Crystal	Space group	Case	Method	Remark	Result
clean Si0.75Ge0.25(001)-2×1	-	band of the Si-Ge stretch of GeH3 bonded to Si (mixed with the motion of the slab's own bonds; one mode per cell) at the reacting site after the step GeH4(g) → GeH3* + H* (at the two atoms of one dimer (bare Si and bare Si)), 2.4 nm² surface cell	DFT-PBEsol	not checked against measurements; the product may have lower forms	infrared intensity (per cell, field normal to the surface) 0.0 km/mol
4H-SiC	P63mc	Pd on Si's site, in its lowest form at each charge	DFT (r2SCAN)	not checked against measurements	lowest principal value of the elastic dipole (positive if it expands the crystal) (charge +1, Fermi level at the valence band top) 6.6 eV; middle principal value of the elastic dipole (positive if it expands the crystal) (charge +1, Fermi level at the valence band top) 6.6 eV; highest principal value of the elastic dipole (positive if it expands the crystal) (charge +1, Fermi level at the valence band top) 11.1 eV
t-Hf0.5Zr0.5O2:La (P42/nmc) with 6.25% La on the cation sublattice and 1.56% charge-compensating V_O on the O sublattice	-	Hf15Zr15La2O63 SQS supercell, one configuration, matched to the polar phase's (111) plane at +1% biaxial strain, own lowest-energy orientation	DFT (LDA)	not checked against measurements; the tetragonal cell is distorted, and is tetragonal only on average	mean optical permittivity 5.29
bare W(110)	-	reaction HfI4 → HfI3* + I* at a full inhibitor layer of acetylacetone (enol) (bound by Hacac → C5H7O2* + ½ H2; 2.7 per nm²), 1.48 nm² cell	rev-vdW-DF2//r2SCAN+rVV10	not checked against measurements; from a constrained structure, not a true saddle	transition-state energy (relative to the separated reactants) 1.21 eV; activation barrier (from the adsorbed state) 1.69 eV; shift of the transition-state energy by the inhibitor (inhibited less uninhibited surface, each at its best site) 5.91 eV
monoclinic (P21/c) ZrO2 with Al on 6.25% of the cation sites, Ga on 6.25% of the cation sites and compensating vacancies on 3.12% of the O sites	-	stress-free, one quasi-random Zr28Al2Ga2O62 cell	DFT-PBEsol	not checked against measurements	calculated band gap (counting any defect levels) 3.61 eV
amorphous HfO2 with 6.7 OH/nm²	-	reaction [C2H5O]* + Hf(OtBu)4 → OtBu* + [C2H5O]Hf(OtBu)3 (Hf(OtBu)4 = tetrakis(tert-butoxo)hafnium) at a full inhibitor layer of ethanol (bound by EtOH + OH* → C2H5O* + H2O; 5.9 per nm²), surface cell area 1.19 nm²	ωB97M-V//r2SCAN+rVV10	not checked against measurements; one patch of a glass that a learned potential made; the separated products may be too high	reaction energy (from the separated reactants to the separated products) 0.56 eV
clean Ru(0001)	-	reaction EtSH → C2H5S* + H* (EtSH = ethanethiol), surface cell area 1.01 nm²	r2SCAN+rVV10	this method missed its lab check on barriers	activation barrier (from the adsorbed state) 0.18 eV; transition-state energy (relative to the separated reactants) -1.76 eV
Langmuir–Hinshelwood step cyclo[C(CHCH2)CHCHCHCH](a) + O(a) → cyclo[C(CHCH)CHCHCHCH](a) + OH(a) over Co(0001)	-	-	harmonic transition-state theory on RPBE//rev-vdW-DF2	-	log10 of the forward rate constant in s⁻¹ (200 °C, per site at unit coverages) 2.6; log10 of the forward rate constant in s⁻¹ (300 °C, per site at unit coverages) 4.5; log10 of the forward rate constant in s⁻¹ (400 °C, per site at unit coverages) 5.8; log10 of the backward rate constant in s⁻¹ (300 °C, per site at unit coverages) 6.6
gaseous SiBr(NMe2)2⁻	-	singlet, anion of: bromobis(dimethylamido)silicon	ωB97X-D3(BJ)	-	zero-point energy 4.522 eV
amorphous Si3N4 with 4.3 NH2 and 4.3 NH per nm²	-	reaction NH2* + FC6H4NH2 → C6H5FN* + NH3, 1.16 nm² cell, gas at 10 Pa	transition-state theory on optB88-vdW//r2SCAN+rVV10	not checked against measurements; its edge-sharing tetrahedra may be unusually reactive; one patch of a glass that a learned potential made; the slab has a lower form; with estimated vibrations	Arrhenius activation energy of desorption of the gaseous product (250 °C) 0.52 eV; log10 of the rate constant of desorption of the gaseous product in s⁻¹ (250 °C) 11.2
HCl on the (111) surface of copper	-	-	rev-vdW-DF2	this method missed its lab check	adsorption energy (negative if bound) -0.19 eV
amorphous InGaZnO4 (cooled at 270 K/ps)	-	Zn atom (with a share of the trapped electrons; neighbours O at 1.91, 2.00 and 2.36 Å; nearest metal Zn at 2.50 Å; 1.67 Å from the defect) at an O vacancy holding one H (charge -1; as H on metal; the missing O was bonded to 1 In, 1 Ga and 2 Zn; nearest metals Zn at 1.7 Å, Zn at 1.8 Å, Ga at 1.8 Å, In at 2.6 Å and Zn at 3.3 Å)	HSE06 on r2SCAN geometries	such values missed their lab check; a learned potential made the glass; it may ionize in a larger cell; metals trap two of the electrons, and in HSE06 such forms are almost never as stable as charge +1	quadrupole coupling C_Q of ⁶⁷Zn 33.8 MHz; field-gradient asymmetry η 0.77
α-cristobalite SiO2(101) with 4.9 single silanols per nm²	-	reaction Ga-O-H* + HfCl4 → Ga-O-HfCl3* + HCl (next cycle's ligand exchange; following O-H* + GaMe3 → O-GaMe2* + CH4 and then O-GaMe2* + H2O → O-GaMe(OH)* + CH4 and then O-GaMe(OH)* + H2O → O-Ga(OH)2* + CH4; the grafted Ga is bonded to one O and one OH of the surface), 1.63 nm² cell	r2SCAN+rVV10	not checked against measurements	adsorption energy before reaction (negative if bound) -1.78 eV; reaction energy (from the separated reactants to the separated products) -0.41 eV; reaction energy (from the separated reactants to the separated products, at the best site found) -0.47 eV; reaction energy (from the separated reactants to the adsorbed products, before desorption) -0.75 eV; desorption energy of the gaseous product 0.33 eV
isolated system of one neutral indium atom and one neutral barium atom	-	lowest electronic state found, unrestricted calculation	scalar-relativistic r2SCAN	-	expectation value of S² (1.4 Å apart) 0.76; expectation value of S² (1.5 Å apart) 0.76; expectation value of S² (1.6 Å apart) 0.76; expectation value of S² (1.8 Å apart) 0.76; expectation value of S² (2 Å apart) 0.76; expectation value of S² (2.2 Å apart) 0.76
the gas-phase dissociation GaH2I⁻ → GaH2 + I⁻	-	-	ωB97M-V//ωB97X-D3(BJ)	not checked against measurements	dissociation energy at 0 K 1.21 eV
SiO2-covered Si(111)	-	O atom (bonded to 1 H at 0.96 Å and 1 Si at 1.62 Å with an angle of 118°; 4.5 Å into the amorphous SiO2 from the interface) in a stack	PBEsol ΔSCF on HSE06 geometries	atoms' shifts narrowly missed their lab check; one small model of the interface	core-level O 1s binding-energy shift (relative to the mean line inside the amorphous SiO2) 0.36 eV; initial-state part of the O 1s shift (relative to the mean line inside the amorphous SiO2) 0.03 eV; final-state (screening) part of the O 1s shift (relative to the mean line inside the amorphous SiO2) 0.33 eV
InAl7N8	No. 8	substitutional iron impurity at the aluminum site, chemically ordered alloy, 2a site, 4 N neighbors, mean bond length 1.91 Å, elemental reservoirs	hybrid DFT (HSE06)	a hybrid suits this metal reservoir poorly; not checked against measurements	formation energy with Fermi level in mid gap 2.87 eV; most stable charge with Fermi level in mid gap 0.00 e; formation energy with Fermi level at valence band top (charge +1) 2.56 eV; formation energy with Fermi level at valence band top (charge 0) 2.87 eV; formation energy with Fermi level at valence band top (charge -1) 5.83 eV
amorphous In-Zn mixed oxide with a molar In-to-Zn ratio of 5:1	-	O atom (bonded to 3 In; 1.64 Å from the defect) at interstitial H (charge -1; as a hydroxyl; nearest metals In at 2.6 Å, In at 2.7 Å, In at 2.8 Å, In at 2.9 Å and In at 2.9 Å)	DFT (r2SCAN)	such values missed their lab check; a learned potential made the glass; it may ionize in a larger cell; metals trap two of the electrons, and in HSE06 such forms are almost never as stable as charge +1; includes a lasting rearrangement of the glass	quadrupole coupling C_Q of ¹⁷O 3.07 MHz; field-gradient asymmetry η 0.53
the gas-phase dissociation SeO2(OH)⁺ → SeO2⁺ + OH	-	-	ωB97M-V//ωB97X-D3(BJ)	not checked against measurements	dissociation energy at 0 K 2.18 eV
copper dialuminide (CuAl2)	No. 140	substitutional argon impurity at the aluminum site	DFT (r2SCAN)	not checked against measurements	formation energy relative to that of Ar's most stable site (extreme Cu-rich limit, where a native defect costs no energy) 0.00 eV; formation energy relative to that of Ar's most stable site (extreme Al-rich limit, where a native defect costs no energy) 0.00 eV; formation energy relative to that of Ar's most stable site (chemical potentials midway between their two extremes) 0.00 eV
Si2N2O	Cmc21	B on Si's site next to interstitial H, charge +1, spin 1/2, about C1 symmetry, nucleus: H with 1 N at 1.03 Å, part of the defect, 3.07 Å from the atom with the most spin	hybrid DFT (HSE06)	-	isotropic ¹H hyperfine coupling a 0.21 MHz; axial ¹H hyperfine coupling b (A∥ = a + 2b) 1.89 MHz; net spin on the atom (in its Voronoi cell) 0.000 electrons
gas-phase reaction HMe-amd → CH3NC(CH3)NCH2 + H2	-	HMe-amd: N,N'-dimethylacetamidine	PBE0-D3(BJ)	-	magnitude of the transition state's imaginary frequency 1052 cm-1; C-H distance in the transition state (breaking bond) 1.705 Å; N-H distance in the transition state (breaking bond) 1.559 Å; H-H distance in the transition state (forming bond) 0.874 Å
Ca3Ag8	No. 229	r2SCAN-relaxed structure	r2SCAN + Boltzmann transport with a constant mean free path	not checked against measurements	transverse orbital magnetoresistance Δρ/ρ (averaged over three axes, with field times mean free path at 100 T nm) 6.9 %; transverse orbital magnetoresistance Δρ/ρ (averaged over three axes, with field times mean free path at 1000 T nm) 160 %; longitudinal orbital magnetoresistance Δρ/ρ (averaged over three axes, with field times mean free path at 100 T nm) 4.1 %; longitudinal orbital magnetoresistance Δρ/ρ (averaged over three axes, with field times mean free path at 1000 T nm) 46 %
third transition state in the aqueous cleavage of the Si-O bond of Si(OH)3-OAl(OH)2(H2O) (a cluster model of a silicate of Al) by HF	-	3 further explicit waters, etchant at 1 mol/L, associative path; at this point: H transfer	ωB97M-V/SMD//B3LYP-D4	-	Si-O Wiberg bond order (bond to the leaving group) 0.65; intrinsic atomic orbital charge on the central Si 1.93 e; intrinsic atomic orbital charge on the leaving O -0.97 e